## Ca2Ir3Si (R-3m), Ni substituting for Si, 1 in 4
r2SCAN meta-GGA results
density of states within about 0.4 eV of the Fermi level: 0.622 states/eV per atom